Simulation summary

rSCAN run on BiSb3SeTe5, freestanding sheet (remark: doubtful) finished: electron affinity = 4.33 eV
DFT (LDA) run on tin(IV) sulfide, freestanding sheet finished: electron affinity = 5.42 eV
r2SCAN+D3(BJ) run on SnGeBi4Se8, freestanding sheet, both in-plane lattice constants changed by +1% (remark: doubtful) finished: electron affinity = 5.80 eV
rSCAN run on Zr3TeSeS4, sheet finished: electron affinity = 5.18 eV
HSE03 run on PbFCl, sheet finished: electron affinity = 3.58 eV
DFT-PBEsol run on Pb2SSe, freestanding sheet, both in-plane lattice constants changed by -1.6% (remark: doubtful) finished: electron affinity = 2.95 eV
rev-vdW-DF2 run on GeSc2Se4, freestanding sheet (remark: doubtful) finished: electron affinity = 5.19 eV
HSE06@PBE run on Sb2SeS2, freestanding sheet, both in-plane lattice constants changed by +3% finished: electron affinity = 4.25 eV
DFT-HSE06 run on cadmium(II) bromide, freestanding sheet, uniaxial ΔL/L0 = -1% along the in-plane direction orthogonal to a shortest lattice vector finished: electron affinity = 3.68 eV
PBEsol+U run on plutonium trichloride, freestanding sheet finished: electron affinity = 4.22 eV
DFT-r2SCAN run on silver(I) fluoride, freestanding sheet, both in-plane lattice constants changed by -1% finished: electron affinity = 5.67 eV
HSE06@PBE run on ZnSnSe2, freestanding sheet, both in-plane lattice constants changed by +3.6% (remark: doubtful) finished: electron affinity = 4.45 eV
DFT-r2SCAN run on vanadium(III) bromide, freestanding sheet, in the unit cell of VCl3 finished: electron affinity = 5.64 eV
SCAN run on Hg6TeS3Se2, freestanding sheet, both in-plane lattice constants changed by +2.4% (remark: doubtful) finished: electron affinity = 5.08 eV
DFT-HSE06 run on Bi2O2ClBr, freestanding sheet, both in-plane lattice constants changed by +1% finished: electron affinity = 4.73 eV
DFT-HSE06 run on Ge2SeTe, freestanding sheet finished: electron affinity = 3.26 eV
DFT-HSE06 run on WMoS3Se, sheet, +2% uniaxial strain in its plane, at right angles to a shortest lattice vector (remark: doubtful) finished: electron affinity = 4.26 eV
PBE0@PBE run on MoWO6, freestanding sheet (remark: doubtful) finished: electron affinity = 6.71 eV
r2SCAN+D4 run on cupric chloride, freestanding sheet, uniaxial ΔL/L0 = +2.4% along the in-plane direction orthogonal to a shortest lattice vector finished: electron affinity = 6.28 eV
DFT-PBEsol run on antimony sulfide, freestanding sheet, uniaxially strained by +1.6% along a shortest lattice vector, transverse dimensions unchanged finished: electron affinity = 4.38 eV
WC run on lead(II) iodide, freestanding sheet, both in-plane lattice constants changed by +1% finished: electron affinity = 3.97 eV
DFT-PBEsol run on Sn4Se3Te, freestanding sheet, both in-plane lattice constants changed by +2.25% finished: electron affinity = 3.63 eV
HSE06@PBE run on GST124, freestanding sheet, uniaxial Δa/a0 = -1%, with a the shortest lattice vector (remark: doubtful) finished: electron affinity = 4.43 eV
DFT-PBEsol run on ZrHf4Se10, freestanding sheet, both in-plane lattice constants changed by +1.5% finished: electron affinity = 5.03 eV